First-principles data

With HSE06 on r2SCAN+rVV10 geometries, we obtain for the 180° domain wall on (100) in polar orthorhombic (Pca21) HfO2 (with the tetragonal pattern kept and the polar layers shifted by half a cell, strained across the polar axis by 0% along a and -1.5% along b) (remark: not checked against measurements; no true barrier, as the top lies below an end in this method) an areal energy barrier for the whole domain wall to move by one step, oxygen not leaving its cation tetrahedron of -3.7 mJ/m². With transition-state theory on r2SCAN+rVV10, we obtain for MoO2Cl2 adsorbed on a full inhibitor layer of (dimethylamino)trimethylsilane (bound by SiMe3(NMe2) + H* → SiC3H9* + C2H7N; 3.4 per nm²), less one molecule per cell, on Si(100)-(2×1), with one OH and one H on each dimer, and every OH on the same side of the row (1.18 nm² cell) (remark: not checked against measurements; with estimated vibrations) an E_a(molecular desorption, 400 °C) in the Arrhenius rate law of 0.80 eV, a log10 of the prefactor of molecular desorption in s⁻¹ at 400 °C of 18.1, a log10 of the rate constant for non-dissociative desorption in s⁻¹ at 250 °C of 10.3, a log10 of the rate constant for non-dissociative desorption in s⁻¹ at 400 °C of 12.0 and a log10 of the rate constant for non-dissociative desorption in s⁻¹ at 550 °C of 13.1. With LAK on r2SCAN geometries, we obtain for an O atom (bonded to 1 Ga and 3 Zn; 2.75 Å from the defect) at an O vacancy holding one H (charge +1; as H on metal; the missing O was bonded to 1 In, 1 Ga and 1 Zn; nearest metals Ga at 1.7 Å, Zn at 2.0 Å, In at 2.3 Å, Ga at 2.8 Å and Ga at 3.3 Å) in amorphous InGaZnO4 of low density (5.53 g/cm³) (remark: such values missed their lab check; a learned potential made the glass; includes a lasting rearrangement of the glass) an oxygen-17 quadrupolar coupling C_Q of -2.34 MHz. With PBEsol ΔSCF on r2SCAN+rVV10 geometries, we obtain for a C atom (in C6H16HfN2; bonded to 2 H, N and C; one of 2 alike) of the adsorbed product of the step O-Hf(NEtMe)3* + H → O-Hf(NEtMe)2* + HNEtMe (earlier: Hf(NEtMe)4 binds at O-H and loses NEtMe as HNEtMe) on α-cristobalite SiO2(101) with 4.9 single silanols per nm² (coverage 0.61 per nm²) (remark: not checked against measurements; the product may have lower forms) a C 1s XPS peak shift in binding energy, referenced to C with bonds to 2 H, N and C in Hf(NEtMe)4 vapour of 0.04 eV. With PBE0-D3(BJ), we obtain for the gas-phase reaction AsH2(tBu) + H2O → AsH2(OH) + isobutane (remark: not checked against measurements; the barrier from the reactants' complex may be much higher) a ΔH^‡ at 298 K for one step, referenced to isolated reactants of 249.7 kJ mol⁻¹ and a ΔS^‡ of the elementary step at 298 K and 1 bar, vs. separated reactants of -144 J/(mol K). With r2SCAN on r2SCAN+rVV10 geometries, we obtain for a C atom (in C11H13Hf; bonded to H, 2 C and Hf; one of 8 alike) of reacted HfCp2Me2 (split into C11H13Hf (on Ru) and CH3 (on Ru)) on clean Ru(0001) surface (at a coverage of 0.99/nm²) (remark: other products may be lower) a Bader effective charge of carbon in the ground state of -0.21 e and a range of initial-state C 1s core-level shifts among like atoms (max − min) of 0.13 eV. Calculations on the coherent twin boundary with (111) as the twin plane in cadmium telluride CdTe [#216] (rotational twin, 2% biaxial compressive strain in-plane, periodic images 34 Å apart) with DFT (r2SCAN) (remark: not checked against measurements; a shift away from the gap comes only from the repetition) yield a theoretical decrease in band gap of -0.003 eV, a valence-band offset relative to the perfect crystal (positive when the edge is higher) of 0.002 eV and a CBM shift relative to the perfect crystal of 0.005 eV. With rev-vdW-DF2 on r2SCAN+rVV10 geometries, we obtain for the reaction Al-O + H2O → Al-OH + H-O of one molecule with one Al-O bond in amorphous Al2O3 (mean over 3 typical bonds) (remark: barely checked against measurements; a learned potential made the glass; probably about 0.2 eV too low, to judge by coupled cluster on molecules; the search is unsure in glasses with a metal; many such bonds gave no path; at some sites the attacked bond doesn't fully break; at some sites it includes a lasting rearrangement of the glass; at some sites a higher saddle may lie on the way) a transition-state energy relative to the gas-phase molecule and pristine glass of 2.26 eV. Calculations on the reaction Hf-O + HCl → Hf-Cl + H-O of one molecule with one Hf-O bond in vitreous HfSiO4 (for a single typical 2.16 Å bond, target Hf 7-fold coordinated by O, leaving O attached to 1 Si and 2 Hf at 91° and 137° to the bond) with rev-vdW-DF2 on r2SCAN+rVV10 geometries (remark: barely checked against measurements; a learned potential made the glass; probably about 0.2 eV too low, to judge by coupled cluster on molecules; the search is unsure in glasses with a metal; the attacked bond doesn't fully break) yield a transition-state energy relative to the gas-phase molecule and pristine glass of 0.57 eV and a barrier to reaction from the molecule's energetically most favourable state beside the bond of 0.41 eV.